Relaxed structures from a DFT study of these cases:
- MoCl5 adsorbed on Si(100)-(2×1), with one Cl on each dimer atom
- the reaction MoCl5 → MoCl4(Cl)* + Cl* (in which the surface's Si-Cl bond parts, with what it took from the surface in brackets) on Si(100)-(2×1), with one Cl on each dimer atom
- the reaction MoCl5 → MoCl4* + Cl* (opening one of the surface's Si-Si bonds) on Si(100)-(2×1), with one Cl on each dimer atom

They can include metastable forms and reference structures, such as a clean host or a free molecule. Learned potentials proposed many of the starting structures, and made any amorphous part.

A slab (Cl13H16MoSi56, net moment 1 μB), relaxed in r2SCAN+rVV10 with the first 32 atoms held:
86
Lattice="10.8715 0 0 0 10.8715 0 0 0 30" pbc="T T F"
H 0.805 0.805 6.004
H 6.24 0.804 6
H 1.913 1.913 6.004
H 7.35 1.914 6
H 3.523 3.523 6.004
H 8.958 3.522 6
H 4.63 4.63 6.004
H 10.068 4.632 6
H 0.804 6.24 6
H 6.241 6.241 6.004
H 7.348 7.348 6.004
H 1.914 7.35 6
H 3.522 8.958 6
H 8.959 8.959 6.004
H 4.632 10.068 6
H 10.066 10.066 6.004
Si 0 0 6.927
Si 5.436 0 6.927
Si 2.718 2.718 6.927
Si 8.154 2.718 6.927
Si 0 5.436 6.927
Si 5.436 5.436 6.927
Si 2.718 8.154 6.927
Si 8.154 8.154 6.927
Si 4.077 1.359 8.286
Si 9.513 1.359 8.286
Si 1.359 4.077 8.286
Si 6.795 4.077 8.286
Si 4.077 6.795 8.286
Si 9.513 6.795 8.286
Si 1.359 9.513 8.286
Si 6.795 9.513 8.286
Si 8.13 0.024 9.642
Si 5.457 2.697 9.645
Si 10.85 2.74 9.64
Si 8.176 5.414 9.644
Si 2.698 5.456 9.643
Si 0.022 8.132 9.643
Si 5.414 8.176 9.64
Si 2.74 10.85 9.644
Si 1.361 1.365 10.92
Si 4.077 4.077 10.928
Si 6.789 6.793 10.919
Si 9.511 9.515 10.919
Si 6.795 1.359 11.08
Si 9.513 4.073 11.077
Si 1.361 6.793 11.076
Si 4.081 9.513 11.077
Si 10.869 0.008 12.236
Si 8.145 8.156 12.235
Si 2.717 2.718 12.251
Si 5.436 5.437 12.251
Si 5.438 0 12.479
Si 8.155 2.717 12.479
Si 0.004 5.429 12.47
Si 2.725 8.15 12.47
Si 9.581 1.292 13.731
Si 4.011 1.422 13.731
Si 1.426 4.012 13.735
Si 6.732 4.143 13.731
Si 4.143 6.729 13.735
Si 9.439 6.853 13.7
Si 6.863 9.445 13.731
Si 1.301 9.587 13.7
Si 2.213 0.498 14.942
Si 0.505 2.212 14.947
Si 4.935 3.219 14.942
Si 7.656 5.942 14.942
Si 5.942 7.65 14.947
Si 10.377 8.649 14.885
Si 8.667 10.359 14.943
Si 3.223 4.931 14.953
Cl 0.106 8.045 16.768
Cl 0.01 2.704 16.885
Cl 5.442 2.712 16.872
Cl 2.738 5.416 16.892
Cl 8.179 5.467 16.874
Cl 5.449 8.144 16.885
Cl 2.688 10.847 16.874
Cl 8.199 10.825 16.89
Cl 10.832 6.023 19.609
Cl 2.148 8.224 19.596
Cl 8.628 8.209 19.593
Cl 10.818 10.415 19.581
Mo 10.82 8.227 20.219
Cl 10.818 8.241 22.405

A slab (Cl13H16MoSi56, net moment 1 μB), relaxed in r2SCAN+rVV10 with the first 32 atoms held:
86
Lattice="10.8715 0 0 0 10.8715 0 0 0 30" pbc="T T F"
H 0.805 0.805 6.004
H 6.24 0.804 6
H 1.913 1.913 6.004
H 7.35 1.914 6
H 3.523 3.523 6.004
H 8.958 3.522 6
H 4.63 4.63 6.004
H 10.068 4.632 6
H 0.804 6.24 6
H 6.241 6.241 6.004
H 7.348 7.348 6.004
H 1.914 7.35 6
H 3.522 8.958 6
H 8.959 8.959 6.004
H 4.632 10.068 6
H 10.066 10.066 6.004
Si 0 0 6.927
Si 5.436 0 6.927
Si 2.718 2.718 6.927
Si 8.154 2.718 6.927
Si 0 5.436 6.927
Si 5.436 5.436 6.927
Si 2.718 8.154 6.927
Si 8.154 8.154 6.927
Si 4.077 1.359 8.286
Si 9.513 1.359 8.286
Si 1.359 4.077 8.286
Si 6.795 4.077 8.286
Si 4.077 6.795 8.286
Si 9.513 6.795 8.286
Si 1.359 9.513 8.286
Si 6.795 9.513 8.286
Si 8.132 0.022 9.643
Si 5.458 2.696 9.643
Si 10.85 2.74 9.643
Si 8.176 5.414 9.643
Si 2.696 5.458 9.643
Si 0.022 8.132 9.643
Si 5.414 8.176 9.642
Si 2.74 10.85 9.643
Si 1.358 1.358 10.922
Si 4.077 4.077 10.921
Si 6.796 6.796 10.921
Si 9.513 9.513 10.923
Si 6.795 1.359 11.077
Si 9.513 4.077 11.077
Si 1.359 6.795 11.077
Si 4.077 9.513 11.077
Si 0 0 12.246
Si 2.717 2.717 12.241
Si 5.437 5.437 12.241
Si 8.154 8.154 12.246
Si 5.437 -0.001 12.474
Si 8.155 2.717 12.474
Si 0 5.436 12.474
Si 2.718 8.154 12.474
Si 9.578 1.293 13.727
Si 4.01 1.424 13.721
Si 1.425 4.01 13.722
Si 6.73 4.144 13.721
Si 4.144 6.729 13.722
Si 9.448 6.861 13.727
Si 6.862 9.448 13.727
Si 1.293 9.578 13.727
Si 2.216 0.504 14.938
Si 0.504 2.215 14.939
Si 4.933 3.221 14.932
Si 3.221 4.932 14.933
Si 7.65 5.939 14.937
Si 5.939 7.65 14.937
Si 10.369 8.657 14.943
Si 8.657 10.369 14.944
Cl 2.717 0.006 16.872
Cl 0.009 2.715 16.874
Cl 5.445 2.706 16.859
Cl 2.709 5.441 16.862
Cl 8.149 5.438 16.872
Cl 5.44 8.148 16.873
Cl 10.868 8.157 16.876
Cl 8.158 10.867 16.877
Cl 2.695 2.671 19.416
Cl 5.48 5.476 19.389
Cl 5.722 2.428 20.437
Mo 4.101 4.077 20.429
Cl 2.442 5.686 20.469
Cl 4.078 4.031 22.662

A slab (Cl13H16MoSi56, net moment 1 μB), relaxed in r2SCAN+rVV10 with the first 32 atoms held:
86
Lattice="10.8715 0 0 0 10.8715 0 0 0 30" pbc="T T F"
H 0.805 0.805 6.004
H 6.24 0.804 6
H 1.913 1.913 6.004
H 7.35 1.914 6
H 3.523 3.523 6.004
H 8.958 3.522 6
H 4.63 4.63 6.004
H 10.068 4.632 6
H 0.804 6.24 6
H 6.241 6.241 6.004
H 7.348 7.348 6.004
H 1.914 7.35 6
H 3.522 8.958 6
H 8.959 8.959 6.004
H 4.632 10.068 6
H 10.066 10.066 6.004
Si 0 0 6.927
Si 5.436 0 6.927
Si 2.718 2.718 6.927
Si 8.154 2.718 6.927
Si 0 5.436 6.927
Si 5.436 5.436 6.927
Si 2.718 8.154 6.927
Si 8.154 8.154 6.927
Si 4.077 1.359 8.286
Si 9.513 1.359 8.286
Si 1.359 4.077 8.286
Si 6.795 4.077 8.286
Si 4.077 6.795 8.286
Si 9.513 6.795 8.286
Si 1.359 9.513 8.286
Si 6.795 9.513 8.286
Si 8.132 0.023 9.64
Si 5.458 2.696 9.644
Si 10.852 2.738 9.643
Si 8.176 5.414 9.643
Si 2.696 5.458 9.64
Si 0.023 8.132 9.644
Si 5.413 8.177 9.642
Si 2.74 10.85 9.645
Si 1.36 1.358 10.928
Si 4.072 4.076 10.92
Si 6.793 6.797 10.92
Si 9.514 9.518 10.919
Si 6.795 1.354 11.077
Si 9.515 4.075 11.076
Si 1.364 6.794 11.077
Si 4.077 9.512 11.08
Si 5.428 5.439 12.237
Si 8.151 8.163 12.236
Si 0 -0.001 12.251
Si 2.718 2.719 12.25
Si 8.158 2.71 12.469
Si 0.008 5.432 12.469
Si 2.72 8.152 12.48
Si 5.437 10.869 12.479
Si 9.58 1.293 13.734
Si 4.014 1.424 13.729
Si 1.425 4.01 13.735
Si 6.722 4.133 13.7
Si 4.145 6.727 13.733
Si 9.455 6.869 13.699
Si 6.862 9.444 13.733
Si 1.293 9.575 13.731
Si 2.218 0.5 14.941
Si 4.938 3.222 14.941
Si 3.224 4.93 14.948
Si 7.661 5.929 14.884
Si 5.951 7.638 14.946
Si 10.366 8.651 14.943
Si 8.658 10.366 14.948
Si 0.506 2.212 14.952
Cl 8.268 5.342 16.769
Cl 0.021 2.696 16.891
Cl 5.461 2.744 16.872
Cl 2.732 5.423 16.886
Cl 5.496 8.095 16.899
Cl 10.84 8.13 16.876
Cl 2.726 10.864 16.871
Cl 8.164 10.863 16.884
Cl 8.097 3.145 19.541
Cl 10.298 5.33 19.618
Cl 5.919 5.356 19.623
Cl 8.12 7.538 19.75
Mo 8.105 5.315 20.261
Cl 8.096 5.206 22.445

A slab (Cl13H16MoSi56, net moment 1 μB), relaxed in r2SCAN+rVV10 with the first 32 atoms held:
86
Lattice="10.8715 0 0 0 10.8715 0 0 0 30" pbc="T T F"
H 0.805 0.805 6.004
H 6.24 0.804 6
H 1.913 1.913 6.004
H 7.35 1.914 6
H 3.523 3.523 6.004
H 8.958 3.522 6
H 4.63 4.63 6.004
H 10.068 4.632 6
H 0.804 6.24 6
H 6.241 6.241 6.004
H 7.348 7.348 6.004
H 1.914 7.35 6
H 3.522 8.958 6
H 8.959 8.959 6.004
H 4.632 10.068 6
H 10.066 10.066 6.004
Si 0 0 6.927
Si 5.436 0 6.927
Si 2.718 2.718 6.927
Si 8.154 2.718 6.927
Si 0 5.436 6.927
Si 5.436 5.436 6.927
Si 2.718 8.154 6.927
Si 8.154 8.154 6.927
Si 4.077 1.359 8.286
Si 9.513 1.359 8.286
Si 1.359 4.077 8.286
Si 6.795 4.077 8.286
Si 4.077 6.795 8.286
Si 9.513 6.795 8.286
Si 1.359 9.513 8.286
Si 6.795 9.513 8.286
Si 8.132 0.022 9.643
Si 5.457 2.696 9.642
Si 10.85 2.74 9.643
Si 8.176 5.414 9.642
Si 2.696 5.458 9.643
Si 0.022 8.132 9.642
Si 5.414 8.176 9.643
Si 2.74 10.85 9.643
Si 1.359 1.359 10.923
Si 4.077 4.077 10.922
Si 6.796 6.796 10.922
Si 9.512 9.511 10.922
Si 6.794 1.359 11.077
Si 9.512 4.077 11.077
Si 1.359 6.795 11.077
Si 4.077 9.514 11.077
Si 2.718 2.718 12.245
Si 5.438 5.436 12.242
Si 8.153 8.154 12.246
Si 0 10.869 12.242
Si 5.436 0 12.476
Si 8.153 2.718 12.473
Si 10.87 5.437 12.473
Si 2.718 8.155 12.473
Si 9.577 1.291 13.72
Si 4.011 1.425 13.727
Si 1.423 4.013 13.723
Si 6.73 4.143 13.725
Si 4.146 6.731 13.72
Si 9.447 6.861 13.727
Si 6.861 9.447 13.728
Si 1.293 9.578 13.725
Si 2.212 0.505 14.937
Si 0.5 2.215 14.931
Si 4.931 3.224 14.937
Si 3.222 4.937 14.93
Si 7.65 5.939 14.941
Si 5.938 7.65 14.941
Si 10.368 8.658 14.941
Si 8.658 10.369 14.941
Cl 2.701 0.009 16.876
Cl 5.428 2.735 16.876
Cl 10.849 2.701 16.862
Cl 8.149 5.438 16.874
Cl 2.735 5.459 16.862
Cl 5.438 8.143 16.875
Cl 10.87 8.159 16.874
Cl 8.165 10.87 16.875
Cl 10.833 5.473 19.331
Cl 2.724 2.715 19.416
Mo 1.336 4.101 20.448
Cl 10.521 2.523 20.47
Cl 2.912 5.789 20.469
Cl 1.261 4.177 22.68

A slab (Cl13H16MoSi56, net moment 1 μB), relaxed in r2SCAN+rVV10 with the first 32 atoms held:
86
Lattice="10.8715 0 0 0 10.8715 0 0 0 30" pbc="T T F"
H 0.805 0.805 6.004
H 6.24 0.804 6
H 1.913 1.913 6.004
H 7.35 1.914 6
H 3.523 3.523 6.004
H 8.958 3.522 6
H 4.63 4.63 6.004
H 10.068 4.632 6
H 0.804 6.24 6
H 6.241 6.241 6.004
H 7.348 7.348 6.004
H 1.914 7.35 6
H 3.522 8.958 6
H 8.959 8.959 6.004
H 4.632 10.068 6
H 10.066 10.066 6.004
Si 0 0 6.927
Si 5.436 0 6.927
Si 2.718 2.718 6.927
Si 8.154 2.718 6.927
Si 0 5.436 6.927
Si 5.436 5.436 6.927
Si 2.718 8.154 6.927
Si 8.154 8.154 6.927
Si 4.077 1.359 8.286
Si 9.513 1.359 8.286
Si 1.359 4.077 8.286
Si 6.795 4.077 8.286
Si 4.077 6.795 8.286
Si 9.513 6.795 8.286
Si 1.359 9.513 8.286
Si 6.795 9.513 8.286
Si 8.132 0.022 9.644
Si 5.458 2.696 9.642
Si 10.85 2.74 9.644
Si 8.176 5.414 9.641
Si 2.696 5.458 9.643
Si 0.021 8.133 9.643
Si 5.415 8.176 9.644
Si 2.74 10.85 9.641
Si 1.358 1.356 10.921
Si 4.078 4.076 10.921
Si 6.798 6.795 10.922
Si 9.513 9.513 10.925
Si 6.795 1.36 11.079
Si 9.51 4.077 11.077
Si 1.357 6.796 11.076
Si 4.077 9.515 11.076
Si 0 0 12.248
Si 2.72 2.712 12.239
Si 5.44 5.435 12.241
Si 8.156 8.152 12.247
Si 5.435 0.002 12.476
Si 8.153 2.719 12.478
Si 10.867 5.438 12.471
Si 2.715 8.159 12.471
Si 9.579 1.295 13.729
Si 4.01 1.425 13.73
Si 1.42 4.006 13.709
Si 6.728 4.143 13.73
Si 4.144 6.735 13.711
Si 9.448 6.861 13.733
Si 6.863 9.45 13.723
Si 1.292 9.579 13.73
Si 2.214 0.504 14.946
Si 0.506 2.218 14.94
Si 4.923 3.23 14.94
Si 3.212 4.939 14.908
Si 7.645 5.944 14.942
Si 5.935 7.655 14.932
Si 10.37 8.657 14.949
Si 8.657 10.369 14.942
Cl 2.661 5.464 16.82
Cl 2.707 0.005 16.879
Cl 8.152 0 16.873
Cl 0.015 2.728 16.874
Cl 5.395 2.759 16.89
Cl 8.126 5.457 16.887
Cl 0 8.165 16.882
Cl 5.424 8.162 16.86
Cl 2.971 8.122 19.394
Cl 5.143 5.69 19.497
Cl 1.264 5.515 20.044
Mo 3.314 6.203 20.64
Cl 3.508 4.324 21.958
Cl 3.467 7.474 22.471

A slab (Cl13H16MoSi56, net moment 1 μB), relaxed in r2SCAN+rVV10 with the first 32 atoms held:
86
Lattice="10.8715 0 0 0 10.8715 0 0 0 30" pbc="T T F"
H 0.805 0.805 6.004
H 6.24 0.804 6
H 1.913 1.913 6.004
H 7.35 1.914 6
H 3.523 3.523 6.004
H 8.958 3.522 6
H 4.63 4.63 6.004
H 10.068 4.632 6
H 0.804 6.24 6
H 6.241 6.241 6.004
H 7.348 7.348 6.004
H 1.914 7.35 6
H 3.522 8.958 6
H 8.959 8.959 6.004
H 4.632 10.068 6
H 10.066 10.066 6.004
Si 0 0 6.927
Si 5.436 0 6.927
Si 2.718 2.718 6.927
Si 8.154 2.718 6.927
Si 0 5.436 6.927
Si 5.436 5.436 6.927
Si 2.718 8.154 6.927
Si 8.154 8.154 6.927
Si 4.077 1.359 8.286
Si 9.513 1.359 8.286
Si 1.359 4.077 8.286
Si 6.795 4.077 8.286
Si 4.077 6.795 8.286
Si 9.513 6.795 8.286
Si 1.359 9.513 8.286
Si 6.795 9.513 8.286
Si 8.133 0.021 9.644
Si 5.458 2.696 9.642
Si 10.849 2.74 9.643
Si 8.176 5.415 9.642
Si 2.696 5.458 9.643
Si 0.021 8.133 9.644
Si 5.414 8.176 9.643
Si 2.74 10.85 9.642
Si 1.358 1.356 10.921
Si 4.078 4.077 10.92
Si 6.798 6.796 10.921
Si 9.512 9.512 10.926
Si 6.795 1.359 11.078
Si 9.511 4.077 11.077
Si 1.358 6.796 11.077
Si 4.077 9.514 11.077
Si 0.001 0 12.248
Si 2.718 2.715 12.238
Si 5.439 5.437 12.238
Si 8.153 8.153 12.25
Si 5.436 0 12.476
Si 8.153 2.719 12.475
Si 10.868 5.438 12.473
Si 2.717 8.156 12.473
Si 9.577 1.294 13.728
Si 4.01 1.426 13.723
Si 1.423 4.009 13.714
Si 6.728 4.146 13.724
Si 4.146 6.731 13.715
Si 9.446 6.859 13.732
Si 6.858 9.446 13.731
Si 1.294 9.577 13.73
Si 2.214 0.507 14.938
Si 0.504 2.217 14.936
Si 4.93 3.225 14.934
Si 3.216 4.938 14.919
Si 7.647 5.938 14.945
Si 5.935 7.648 14.944
Si 10.368 8.657 14.945
Si 8.656 10.368 14.942
Cl 2.684 5.483 16.831
Cl 2.713 0.018 16.878
Cl 0.015 2.72 16.873
Cl 5.44 2.719 16.864
Cl 8.134 5.437 16.88
Cl 5.428 8.13 16.878
Cl 10.861 8.167 16.882
Cl 8.161 10.866 16.877
Cl 2.913 2.825 19.389
Cl 5.272 5.103 19.516
Cl 2.561 6.607 20.186
Mo 3.355 4.565 20.682
Cl 1.477 4.223 21.975
Cl 4.609 4.298 22.516

A slab (Cl13H16MoSi56, net moment 1 μB), relaxed in r2SCAN+rVV10 with the first 32 atoms held:
86
Lattice="10.8715 0 0 0 10.8715 0 0 0 30" pbc="T T F"
H 0.805 0.805 6.004
H 6.24 0.804 6
H 1.913 1.913 6.004
H 7.35 1.914 6
H 3.523 3.523 6.004
H 8.958 3.522 6
H 4.63 4.63 6.004
H 10.068 4.632 6
H 0.804 6.24 6
H 6.241 6.241 6.004
H 1.914 7.35 6
H 7.348 7.348 6.004
H 3.522 8.958 6
H 8.959 8.959 6.004
H 4.632 10.068 6
H 10.066 10.066 6.004
Si 0 0 6.927
Si 5.436 0 6.927
Si 2.718 2.718 6.927
Si 8.154 2.718 6.927
Si 0 5.436 6.927
Si 5.436 5.436 6.927
Si 2.718 8.154 6.927
Si 8.154 8.154 6.927
Si 4.077 1.359 8.286
Si 9.513 1.359 8.286
Si 1.359 4.077 8.286
Si 6.795 4.077 8.286
Si 4.077 6.795 8.286
Si 9.513 6.795 8.286
Si 1.359 9.513 8.286
Si 6.795 9.513 8.286
Si 8.132 0.022 9.643
Si 5.458 2.696 9.643
Si 10.85 2.74 9.642
Si 8.175 5.414 9.642
Si 2.697 5.457 9.643
Si 0.021 8.132 9.643
Si 5.414 8.175 9.642
Si 2.74 10.85 9.642
Si 1.359 1.359 10.921
Si 4.077 4.076 10.923
Si 6.795 6.795 10.921
Si 9.512 9.513 10.923
Si 6.795 1.359 11.078
Si 9.512 4.077 11.076
Si 1.359 6.795 11.077
Si 4.077 9.513 11.076
Si 0 0.002 12.244
Si 2.718 2.716 12.244
Si 5.438 5.436 12.244
Si 8.152 8.154 12.244
Si 5.435 -0.001 12.474
Si 8.154 2.719 12.474
Si 0 5.435 12.472
Si 2.718 8.154 12.472
Si 9.578 1.295 13.726
Si 4.011 1.423 13.726
Si 1.423 4.01 13.723
Si 6.731 4.142 13.726
Si 4.143 6.73 13.723
Si 9.446 6.859 13.723
Si 6.859 9.447 13.726
Si 1.294 9.579 13.723
Si 2.214 0.503 14.939
Si 0.504 2.215 14.94
Si 4.933 3.22 14.937
Si 3.223 4.93 14.93
Si 7.651 5.94 14.94
Si 5.939 7.649 14.94
Si 10.366 8.659 14.93
Si 8.656 10.369 14.937
Cl 2.703 0.003 16.877
Cl 0.016 2.716 16.877
Cl 5.422 2.732 16.876
Cl 2.736 5.416 16.869
Cl 8.152 5.452 16.877
Cl 5.438 8.138 16.877
Cl 10.851 8.171 16.869
Cl 8.167 10.858 16.876
Cl 0.016 5.444 19.378
Cl 2.701 8.147 19.37
Cl 2.993 5.169 20.475
Mo 1.362 6.798 20.545
Cl 10.593 8.419 20.477
Cl 1.336 6.771 22.766

A slab (Cl13H16MoSi56, net moment 1 μB), relaxed in r2SCAN+rVV10 with the first 32 atoms held:
86
Lattice="10.8715 0 0 0 10.8715 0 0 0 30" pbc="T T F"
H 0.805 0.805 6.004
H 6.24 0.804 6
H 1.913 1.913 6.004
H 7.35 1.914 6
H 3.523 3.523 6.004
H 8.958 3.522 6
H 4.63 4.63 6.004
H 10.068 4.632 6
H 0.804 6.24 6
H 6.241 6.241 6.004
H 7.348 7.348 6.004
H 1.914 7.35 6
H 3.522 8.958 6
H 8.959 8.959 6.004
H 4.632 10.068 6
H 10.066 10.066 6.004
Si 0 0 6.927
Si 5.436 0 6.927
Si 2.718 2.718 6.927
Si 8.154 2.718 6.927
Si 0 5.436 6.927
Si 5.436 5.436 6.927
Si 2.718 8.154 6.927
Si 8.154 8.154 6.927
Si 4.077 1.359 8.286
Si 9.513 1.359 8.286
Si 1.359 4.077 8.286
Si 6.795 4.077 8.286
Si 4.077 6.795 8.286
Si 9.513 6.795 8.286
Si 1.359 9.513 8.286
Si 6.795 9.513 8.286
Si 8.132 0.023 9.64
Si 5.458 2.696 9.644
Si 10.852 2.738 9.643
Si 8.176 5.414 9.643
Si 2.695 5.458 9.64
Si 0.023 8.132 9.644
Si 5.412 8.178 9.642
Si 2.739 10.851 9.645
Si 1.359 1.359 10.928
Si 4.071 4.075 10.919
Si 6.793 6.797 10.919
Si 9.514 9.518 10.92
Si 6.795 1.355 11.077
Si 9.515 4.075 11.076
Si 1.363 6.795 11.077
Si 4.077 9.513 11.08
Si 5.427 5.438 12.235
Si 8.151 8.162 12.235
Si -0.001 0 12.251
Si 2.718 2.719 12.251
Si 8.157 2.712 12.47
Si 0.007 5.432 12.47
Si 2.72 8.153 12.479
Si 5.436 10.87 12.479
Si 9.579 1.294 13.735
Si 4.014 1.425 13.731
Si 1.425 4.011 13.735
Si 6.721 4.136 13.7
Si 4.145 6.727 13.73
Si 9.455 6.869 13.7
Si 6.863 9.445 13.73
Si 1.293 9.576 13.73
Si 2.217 0.501 14.942
Si 4.938 3.224 14.942
Si 3.224 4.932 14.947
Si 7.658 5.931 14.885
Si 5.948 7.642 14.943
Si 10.366 8.652 14.941
Si 8.658 10.366 14.947
Si 0.505 2.213 14.952
Cl 8.259 5.326 16.768
Cl 0.02 2.699 16.892
Cl 5.46 2.75 16.874
Cl 2.732 5.427 16.884
Cl 5.477 8.111 16.888
Cl 10.842 8.129 16.873
Cl 2.723 10.867 16.873
Cl 8.162 10.858 16.883
Cl 8.094 3.326 19.624
Cl 5.896 5.519 19.588
Cl 10.29 5.516 19.612
Cl 8.097 7.715 19.562
Mo 8.086 5.533 20.22
Cl 8.071 5.568 22.406
